Computed values

| Formula | Space group | System | Functional | Remark | Net magnetic moment [μB per atom] |
|---|---|---|---|---|---|
| L12 Co₃Ti | Pm-3m | biaxially strained by -3% in the (110) plane | MVS | doubtful | 0.7 |
| CoLiNaS₂ | Cm | - | r²SCAN | - | 0.0 |
| CuCrTe2 | R-3m | at 8 GPa | r²SCAN | doubtful: it relaxed to a cell whose proportions differ from the given one's by over 8% | 0.8 |
| RhZnF₆ | P3 | - | r²SCAN | doubtful | 0.1 |
| Fe3Co3PdNi5 | Pmm2 | - | PBEsol | - | 1.4 |
| double perovskite CoFeLa₂O₆ | R-3 | -2.25% [0001] uniaxial strain | SCAN | - | 0.5 |
| PbMnC2O6 | R-3m | - | PBEsol | - | 0.5 |
| MnBO₃ | R-3c | - | LDA | - | 0.8 |
| Ba₃Fe₃Si₂TaO₁₄ | P321 | ++− spin pattern | SOGGA | - | 0.2 |
| manganese disulphide | P6₃mc | biaxially strained by -3.6% in the (0001) plane | optB88-vdW | - | 0.9 |
| NiMoO3 | R-3 | - | LDA+U | doubtful | 0.2 |
| MnGe₂F₆ | P-1 | - | rev-vdW-DF2 | - | 0.6 |
| dinickel orthosilicate | Fd-3m | - | HLE17 | - | 0.6 |
| VHf₂S₂Se₄ | Cm | - | rev-vdW-DF2 | - | 0.1 |
| FeCuBa₂O₃S | P4/nmm | - | r²SCAN | - | 0.6 |
| Zr2CoPtCu2In2 | P-4m2 | - | PBEsol+SOC | - | 0.1 |
| CsCl-type RhMn | - | 120° spin spiral | AM05 | - | 0.0 |
| Fe6SnSi | P4/mmm | - | PBEsol | - | 1.4 |
| ZnPt₄Fe | P4/mmm | - | AM05 | - | 0.6 |
| uranium dialuminide | Fd-3m | +2% [001] uniaxial strain | HISS | - | 1.1 |
| RuTiZrBa₃O₉ | Amm2 | - | r²SCAN | - | 0.1 |
| ZnPd₆Cr | P4/mmm | FM configuration | PBEsol | - | 0.2 |
| Co₂BaGe | P6₃/mmc | at p = 6 GPa | TM | doubtful | 0.6 |
| AuCu3-type UPb3 | Pm-3m | - | PBEsol+SOC | - | 0.0 |